{"formula": "the sublimation Al2(C12H26N2O2)2(Me)2(s) → Al2(C12H26N2O2)2(Me)2(g) (C12H26N2O2 has SMILES CN(C)CCN(CC(C)(C)[O-])CC(C)(C)[O-])", "case": "molecular crystal, space group P21/c, 2 formula units per primitive cell", "xc": "r2SCAN-D4//rev-vdW-DF2", "remark": "the same calculation in rev-vdW-DF2 missed its lab check on differences between like compounds", "E_sub (no ZPE or thermal corrections) [kJ/mol]": 159.7, "subl. enthalpy (298 K, ΔE_static − 2RT approximation) [kJ/mol]": 154.7, "D4 dispersion contribution to the static sublimation energy [kJ/mol]": 107.1}
{"formula": "the sublimation 1/2 In2(C7H17N2O)2(Me)4(s) → InC9H23N2O(g) (C7H17N2O has SMILES CN(C)CC([O-])CN(C)C)", "case": "molecular crystal, space group P-1, 1 formula unit per primitive cell, an ordered model of a disordered crystal", "xc": "r2SCAN-D4//rev-vdW-DF2", "remark": "the same calculation in rev-vdW-DF2 missed its lab check on differences between like compounds", "E_sub (no ZPE or thermal corrections) [kJ/mol]": 156.5, "latent heat of sublimation at 298 K [kJ/mol]": 151.9}
{"formula": "solid HfSn(OtBu)6", "case": "molecular P3 phase with a 3-formula-unit primitive cell", "xc": "PBE0-D4//rev-vdW-DF2", "remark": "the same calculation in rev-vdW-DF2 missed its lab check on differences between like compounds", "E_sub (no ZPE or thermal corrections) [kJ/mol]": 114.9, "subl. enthalpy (298 K, ΔE_static − 2RT approximation) [kJ/mol]": 109.9, "D4 dispersion contribution to the static sublimation energy [kJ/mol]": 138.5}
{"formula": "solid Ti(C5H5)2(CH3Se)2 (CH3Se has SMILES C[Se-])", "case": "molecular P41212 phase with a 4-formula-unit primitive cell", "xc": "PBE0-D4//rev-vdW-DF2", "remark": "the same calculation in rev-vdW-DF2 missed its lab check on differences between like compounds", "E_sub (no ZPE or thermal corrections) [kJ/mol]": 114.6, "latent heat of sublimation at 298 K [kJ/mol]": 110.1, "D4 dispersion contribution to the static sublimation energy [kJ/mol]": 107.5}
{"formula": "the sublimation 1/2 Ga2(C4H7O3)2(Me)4(s) → GaC6H13O3(g) (C4H7O3 has SMILES COC(=O)C(C)[O-])", "case": "molecular crystal, space group P21/c, 2 formula units per primitive cell", "xc": "r2SCAN-D4//rev-vdW-DF2", "remark": "the same calculation in rev-vdW-DF2 missed its lab check on differences between like compounds", "E_sub (no ZPE or thermal corrections) [kJ/mol]": 130.1, "latent heat of sublimation at 298 K [kJ/mol]": 122.8}
{"formula": "solid Fe(C4H6)(CO)3 (C4H6 has SMILES C=CC=C)", "case": "molecular crystal, space group P212121", "xc": "rev-vdW-DF2", "remark": "this method missed its lab check on differences between like compounds; this functional's sublimation energies depend on the pseudopotentials", "E_sub (no ZPE or thermal corrections) [kJ/mol]": 72.8, "latent heat of sublimation at 298 K [kJ/mol]": 67.4, "energy cost of breaking up the lattice into free molecules without geometry relaxation [kJ/mol]": 73.7, "monomer relaxation energy E(optimized) − E(crystal geometry) [kJ/mol]": -0.9}
{"formula": "solid Mo(C11H14)(CO)3 (C11H14 has SMILES CC1Cc2ccccc2C1C)", "case": "molecular crystal, space group P212121, 4 formula units per primitive cell, hypothetical packing copied from the Cr analogue", "xc": "r2SCAN-D4//rev-vdW-DF2", "remark": "the same calculation in rev-vdW-DF2 missed its lab check on differences between like compounds", "E_sub (no ZPE or thermal corrections) [kJ/mol]": 112.1, "subl. enthalpy (298 K, ΔE_static − 2RT approximation) [kJ/mol]": 107.1, "D4 dispersion contribution to the static sublimation energy [kJ/mol]": 58.8}
{"formula": "solid Ti(C6H6NO)2(OiPr)2 (C6H6NO has SMILES [O-]Cc1ccccn1)", "case": "molecular crystal, space group P21/c, 4 formula units per primitive cell", "xc": "r2SCAN-D4//rev-vdW-DF2", "remark": "the same calculation in rev-vdW-DF2 missed its lab check on differences between like compounds", "E_sub (no ZPE or thermal corrections) [kJ/mol]": 148.1, "subl. enthalpy (298 K, ΔE_static − 2RT approximation) [kJ/mol]": 143.2, "D4 dispersion contribution to the static sublimation energy [kJ/mol]": 80.3}
{"formula": "solid Zr(C14H14)Cl2 (C14H14 has SMILES c1c[cH-]c(C2CCC2c2ccc[cH-]2)c1)", "case": "molecular crystal, space group P21/c, 4 formula units per primitive cell", "xc": "r2SCAN-D4//rev-vdW-DF2", "remark": "the same calculation in rev-vdW-DF2 missed its lab check on differences between like compounds", "E_sub (no ZPE or thermal corrections) [kJ/mol]": 109.9, "subl. enthalpy (298 K, ΔE_static − 2RT approximation) [kJ/mol]": 105.0, "D4 dispersion contribution to the static sublimation energy [kJ/mol]": 62.6}
{"formula": "solid Pb(Me)4", "case": "molecular crystal, space group Pa-3, 8 formula units per primitive cell", "xc": "PBE0-D4//rev-vdW-DF2", "remark": "the same calculation in rev-vdW-DF2 missed its lab check on differences between like compounds; the crystal has an imaginary mode", "E_sub (no ZPE or thermal corrections) [kJ/mol]": 56.0, "latent heat of sublimation at 298 K [kJ/mol]": 48.5, "D4 dispersion contribution to the static sublimation energy [kJ/mol]": 61.7}
{"formula": "solid In(C12H22N3)(Me)2 (C12H22N3 has SMILES CN(C)Cc1ccc(CNC(C)(C)C)[n-]1)", "case": "molecular solid, P21/c, 4 f.u. per primitive cell, assumed isostructural with the aluminum analogue", "xc": "r2SCAN+rVV10//rev-vdW-DF2", "remark": "the same calculation in rev-vdW-DF2 missed its lab check on differences between like compounds; the real compound may be bridged, and far less volatile", "E_sub (no ZPE or thermal corrections) [kJ/mol]": 129.4, "subl. enthalpy (298 K, ΔE_static − 2RT approximation) [kJ/mol]": 124.5}
{"formula": "Al(NH₃)Cl₃(cr)", "case": "crystal type: molecular, space group: Pbca, formula units per cell: 8", "xc": "rev-vdW-DF2", "remark": "this method missed its lab check on differences between like compounds; this functional's sublimation energies depend on the pseudopotentials", "E_sub (no ZPE or thermal corrections) [kJ/mol]": 111.6, "latent heat of sublimation at 298 K [kJ/mol]": 107.1, "energy cost of breaking up the lattice into free molecules without geometry relaxation [kJ/mol]": 123.0, "monomer relaxation energy E(optimized) − E(crystal geometry) [kJ/mol]": -11.4}
{"formula": "reaction 2 ZrF₄(s) = Zr₂F₈(g)", "case": "framework structure, space group P42/m, 8 formula units per primitive cell", "xc": "rev-vdW-DF2", "remark": "this method missed its lab check on differences between like compounds; this functional's sublimation energies depend on the pseudopotentials", "E_sub (no ZPE or thermal corrections) [kJ/mol]": 316.3, "latent heat of sublimation at 298 K [kJ/mol]": 312.2}
{"formula": "solid Ga(C2H6Se)Cl3 (C2H6Se has SMILES C[Se]C)", "case": "molecular crystal, space group Pbcm, 4 formula units per primitive cell", "xc": "PBE0-D4//rev-vdW-DF2", "remark": "the same calculation in rev-vdW-DF2 missed its lab check on differences between like compounds", "E_sub (no ZPE or thermal corrections) [kJ/mol]": 106.1, "latent heat of sublimation at 298 K [kJ/mol]": 100.6, "D4 dispersion contribution to the static sublimation energy [kJ/mol]": 86.0}
{"formula": "solid Zn(C7H10N2)(acac)2 (C7H10N2 has SMILES CN(C)c1ccncc1)", "case": "molecular crystal, space group Fdd2, 2 formula units per primitive cell", "xc": "PBE0-D4//rev-vdW-DF2", "remark": "the same calculation in rev-vdW-DF2 missed its lab check on differences between like compounds", "E_sub (no ZPE or thermal corrections) [kJ/mol]": 176.5, "subl. enthalpy (298 K, ΔE_static − 2RT approximation) [kJ/mol]": 171.5, "D4 dispersion contribution to the static sublimation energy [kJ/mol]": 160.5}
{"formula": "solid Al(C10H18N3)H2 (C10H18N3 has SMILES CN(C)Cc1ccc(CN(C)C)[n-]1)", "case": "molecular solid, P21/c, 4 f.u. per primitive cell", "xc": "PBE0-D4//rev-vdW-DF2", "remark": "the same calculation in rev-vdW-DF2 missed its lab check on differences between like compounds", "E_sub (no ZPE or thermal corrections) [kJ/mol]": 93.0, "subl. enthalpy (298 K, ΔE_static − 2RT approximation) [kJ/mol]": 88.1, "D4 dispersion contribution to the static sublimation energy [kJ/mol]": 89.8}
{"formula": "solid Ca(C9H19N4)2 (C9H19N4 has SMILES CC(=CC(C)=NN(C)C)[N-]N(C)C)", "case": "molecular solid, P21/c, 4 f.u. per primitive cell", "xc": "r2SCAN-D4//rev-vdW-DF2", "remark": "the same calculation in rev-vdW-DF2 missed its lab check on differences between like compounds", "E_sub (no ZPE or thermal corrections) [kJ/mol]": 132.1, "subl. enthalpy (298 K, ΔE_static − 2RT approximation) [kJ/mol]": 127.1, "D4 dispersion contribution to the static sublimation energy [kJ/mol]": 91.0}
{"formula": "Ti(C₅H₅)₂Cl₂(cr)", "case": "molecular solid, P1̄, 4 f.u. per primitive cell, assumed isostructural with the zirconium analogue", "xc": "rev-vdW-DF2", "remark": "this method missed its lab check on differences between like compounds; this functional's sublimation energies depend on the pseudopotentials", "E_sub (no ZPE or thermal corrections) [kJ/mol]": 118.3, "latent heat of sublimation at 298 K [kJ/mol]": 113.2, "energy cost of breaking up the lattice into free molecules without geometry relaxation [kJ/mol]": 121.9, "monomer relaxation energy E(optimized) − E(crystal geometry) [kJ/mol]": -3.6}
{"formula": "solid Cu(C7H11N2)(C5H12Si) (C7H11N2 has SMILES CC([NH-])=CC1=NCCC1, C5H12Si has SMILES C=C[Si](C)(C)C)", "case": "molecular solid, P21/c, 4 f.u. per primitive cell", "xc": "PBE0-D4//rev-vdW-DF2", "remark": "the same calculation in rev-vdW-DF2 missed its lab check on differences between like compounds", "E_sub (no ZPE or thermal corrections) [kJ/mol]": 105.1, "latent heat of sublimation at 298 K [kJ/mol]": 100.3, "D4 dispersion contribution to the static sublimation energy [kJ/mol]": 118.7}
{"formula": "solid Zn(C7H9N)2(C5H9OS)2 (C7H9N has SMILES Cc1cncc(C)c1, C5H9OS has SMILES CC(C)(C)C(=O)[S-])", "case": "molecular crystal, sp. gr. P1̄, Z_prim = 2, one ordered configuration of the disordered crystal", "xc": "PBE0-D4//rev-vdW-DF2", "remark": "the same calculation in rev-vdW-DF2 missed its lab check on differences between like compounds", "E_sub (no ZPE or thermal corrections) [kJ/mol]": 171.1, "subl. enthalpy (298 K, ΔE_static − 2RT approximation) [kJ/mol]": 166.1, "D4 dispersion contribution to the static sublimation energy [kJ/mol]": 179.4}
{"formula": "the sublimation 1/2 Al2(tBu)2(NEtMe)2Cl2(s) → AlC7ClH17N(g)", "case": "molecular crystal, space group P-421c, 4 formula units per primitive cell", "xc": "PBE0-D4//rev-vdW-DF2", "remark": "the same calculation in rev-vdW-DF2 missed its lab check on differences between like compounds", "E_sub (no ZPE or thermal corrections) [kJ/mol]": 180.2, "subl. enthalpy (298 K, ΔE_static − 2RT approximation) [kJ/mol]": 175.3}
{"formula": "sublimation 1/4 Cu4(C6H15SSi)4(s) → CuC6H15SSi(g) (C6H15SSi has SMILES CC(C)(C)[Si](C)(C)[S-])", "case": "molecular solid, P1̄, 2 f.u. per primitive cell", "xc": "r2SCAN-D4//rev-vdW-DF2", "remark": "the same calculation in rev-vdW-DF2 missed its lab check on differences between like compounds", "E_sub (no ZPE or thermal corrections) [kJ/mol]": 268.6, "subl. enthalpy (298 K, ΔE_static − 2RT approximation) [kJ/mol]": 263.6}
{"formula": "solid Ga(C9H21Sb)(tBu)3 (C9H21Sb has SMILES C[CH](C)[Sb]([CH](C)C)[CH](C)C)", "case": "molecular crystal, space group P21/c, 4 formula units per primitive cell", "xc": "rev-vdW-DF2", "remark": "this method missed its lab check on differences between like compounds; this functional's sublimation energies depend on the pseudopotentials", "E_sub (no ZPE or thermal corrections) [kJ/mol]": 136.2, "subl. enthalpy (298 K, ΔE_static − 2RT approximation) [kJ/mol]": 131.3, "energy cost of breaking up the lattice into free molecules without geometry relaxation [kJ/mol]": 139.6, "monomer relaxation energy E(optimized) − E(crystal geometry) [kJ/mol]": -3.4}
{"formula": "solid Zr(C5H15N2Si)3Cl (C5H15N2Si has SMILES CN(C)[N-][Si](C)(C)C)", "case": "molecular crystal, space group P21/c, 4 formula units per primitive cell", "xc": "PBE0-D4//rev-vdW-DF2", "remark": "the same calculation in rev-vdW-DF2 missed its lab check on differences between like compounds", "E_sub (no ZPE or thermal corrections) [kJ/mol]": 121.7, "subl. enthalpy (298 K, ΔE_static − 2RT approximation) [kJ/mol]": 116.7, "D4 dispersion contribution to the static sublimation energy [kJ/mol]": 124.0}